{"compound": "amorphous InGaZnO₄ surface at a coverage of 6.9 OH per nm²", "system": "Sn atom (bonded to 4 N, and to O of the surface) of intact adsorbed Sn(NMe2)4, coverage 0.86 per nm²", "method": "PBEsol ΔSCF on r²SCAN+rVV10 geometries", "remark": "not checked against measurements; one small patch, and a learned potential made the glass; the surface is metastable, as it has a lower form; at best metastable, as a reacted form is lower", "core-level Sn 3d5/2 binding-energy shift (relative to Sn bonded to 4 N in gaseous Sn(NMe2)4) [eV]": 0.21}
{"compound": "bare, unpassivated (110) RuAl", "system": "Sn atom (in Cl2Sn; bonded to 2 Cl, and to Ru of the surface) of reacted SnCl4 (split into Cl2Sn (on Ru) and 2 × Cl (on Al and Ru)), coverage 1.00 per nm²", "method": "PBEsol ΔSCF on r²SCAN+rVV10 geometries", "remark": "not checked against measurements; other products may be lower", "ΔE_B(Sn 3d5/2) relative to Sn bound to 4 Cl in SnCl₄(g), with the adsorbate-free work function φ added to the Fermi-referenced E_B [eV]": -4.39}
{"compound": "α-cristobalite SiO2(101) with 4.9 single silanols per nm²", "system": "Sn atom (bonded to 4 O, and to 2 O of the surface) of intact adsorbed Sn(OMe)4, coverage 0.61 per nm²", "method": "r²SCAN ΔSCF on r²SCAN+rVV10 geometries", "remark": "not checked against measurements", "core-level Sn 3d5/2 binding-energy shift (relative to Sn bonded to 4 O in gaseous Sn(OMe)4) [eV]": -0.20, "initial-state part of the Sn 3d5/2 shift (relative to Sn bonded to 4 O in gaseous Sn(OMe)4) [eV]": 0.51, "final-state (screening) part of the Sn 3d5/2 shift (relative to Sn bonded to 4 O in gaseous Sn(OMe)4) [eV]": -0.71}
{"compound": "bare, unpassivated (110) NiAl", "system": "Sn atom (bonded to 4 N, and to Ni of the surface) of intact adsorbed Sn(NMe2)4, coverage 1.08 per nm²", "method": "PBEsol ΔSCF on r²SCAN+rVV10 geometries", "remark": "not checked against measurements; partly dissociated, with a bond stretched by over 18%", "core-level Sn 3d5/2 binding-energy shift (relative to Sn bonded to 4 N in gaseous Sn(NMe2)4, after adding the adsorbate-free surface's work function) [eV]": -0.81}
{"compound": "p(2×2) asymmetric-dimer reconstruction of clean Si(100)", "system": "Sn atom (in Cl2Sn; bonded to 2 Cl, and to Si of the surface) of reacted SnCl4 (split into Cl2Sn (on Si) and 2 × Cl (on Si)), coverage 0.85 per nm²", "method": "HSE06 ΔSCF on r²SCAN+rVV10 geometries", "remark": "not checked against measurements; other products may be lower; less sure, as electrons probably drifted into a level that the hole pulls down", "Sn 3d5/2 XPS peak shift in binding energy, referenced to Sn with 4 bonded Cl neighbours in SnCl₄ vapour [eV]": -3.08}
{"compound": "fluorinated (110) face of rutile-phase SnO₂ carrying 4.7 terminal and 4.7 bridging fluorine atoms per square nanometer", "system": "surface Sn atom (bonded to 4 O and 2 F; 2.1 Å below the surface's top heavy atom; one of 6 alike)", "method": "PBEsol ΔSCF on r²SCAN+rVV10 geometries", "remark": "its lab check passed, but had no case like this", "ΔBE(Sn 3d5/2) vs. the substrate peak [eV]": 0.61}
{"compound": "bare Ir(111)", "system": "Sn atom (bonded to 4 N, and to 2 Ir of the surface) of intact adsorbed Sn(NMe2)4, coverage 0.98 per nm²", "method": "r²SCAN ΔSCF on r²SCAN+rVV10 geometries", "remark": "not checked against measurements; partly dissociated, with a bond stretched by over 18%; at best metastable, as a reacted form is lower", "core-level Sn 3d5/2 binding-energy shift (relative to Sn bonded to 4 N in gaseous Sn(NMe2)4, after adding the adsorbate-free surface's work function) [eV]": -0.85, "initial-state part of the Sn 3d5/2 shift (relative to Sn bonded to 4 N in gaseous Sn(NMe2)4, after adding the adsorbate-free surface's work function) [eV]": 1.48, "final-state (screening) part of the Sn 3d5/2 shift (relative to Sn bonded to 4 N in gaseous Sn(NMe2)4, after adding the adsorbate-free surface's work function) [eV]": -2.33}
{"compound": "hydroxylated α-Al2O3(0001), with 15.3 bridging OH per nm²", "system": "Sn atom (bonded to 4 O, and to O of the surface) of intact adsorbed Sn(OMe)4, coverage 0.73 per nm²", "method": "HSE06 ΔSCF on r²SCAN+rVV10 geometries", "remark": "not checked against measurements", "core-level Sn 3d5/2 binding-energy shift (relative to Sn bonded to 4 O in gaseous Sn(OMe)4) [eV]": -1.42}